Computed values

MoTa2Si6 (space group Immm) | PET-OMat-S (machine-learned potential) | minimum optical phonon frequency ω_min at the Γ point (imaginary modes negative): 136.7 cm^-1
BiSbS3 (space group C2) | HSE | calculated Eg (direct): 1.857 eV
CrO3 (space group Ama2) | PBE+D3(BJ) (remark: doubtful: the k-points may have missed a band edge, or a crossing of bands) | me*: 6.83 m₀
Hf2TiGeO8 (space group Cm), +1% biaxial strain in the (001) plane, other dimensions held | r²SCAN | mean in-plane normal stress in the tension-positive convention: 4.051 GPa
CdCaF4 (space group P4/mmm) | GGA-PBE (remark: doubtful) | minimum optical phonon frequency ω_min at the Γ point (imaginary modes negative): 71.88 cm^-1
Br2Cl3F3 (space group Cm), -3.6% uniaxial strain along [010] | PBE+D3(BJ) (remark: doubtful) | me*: 1.01 m₀
gamma-Ni2SiO4 | r²SCAN | net magnetization: 0.57 μ_B/atom
Hg6S3Se2Te (space group P3m1) | GGA-PBE | theoretical density: 7.344 g/cc | average distance from each atom to its closest neighbor: 2.650 Å | lattice constant a: 4.381 Å | average Hg-site bond length (4 nearest neighbors): 2.690 Å
ordered Hf0.25Zr0.5Ti0.25O2 (space group P-4m2) | r²SCAN (remark: doubtful) | hole effective mass (harmonic mean over directions): 1.599 m₀
ordered W0.5Mo0.5O3, 2D form | HSEsol (remark: doubtful) | EA: 6.93 eV
Cu3Au-type Ni3Mn | PW91 | net magnetization: 1.26 μ_B/atom [measured: saturation moment per atom = 1.015 μB (ordered, annealed 3 weeks at 470 C, extrapolated to infinite field and 0 K, specific magnetization)]
TiTa3Co8 (space group P3m1) | MACE-MPA-0 (machine-learned potential) | volume: 12.7 Å³/atom
Y3CF5 (space group P-62m), at 4 GPa | HSE06@PBE | calculated band gap: 1.99 eV
Mg2ZnO3 (space group Immm), +3% biaxial strain in the (001) plane | rigid-ion Morse (force field) | volume: 9.8 Å³/atom
AlSb (space group F-43m) | GGA-PBE | lattice constant a: 6.232 Å | theoretical density: 4.082 g/cc | average distance from each atom to its closest neighbor: 2.698 Å | shortest Sb nearest-neighbour distance: 2.698 Å | longest center-to-vertex distance in the Sb coordination polyhedron: 2.698 Å [measured: a = 6.135 Å (zinc blende), density = 4.28 g/cm³]
Li2GeTeO6 (space group R3), -1% biaxial strain in the (11-20) plane | GGA-PBE (remark: doubtful) | hole effective mass (harmonic mean over directions): 2.013 m₀ | ΔE vs. the undeformed cell: 2.265 meV/atom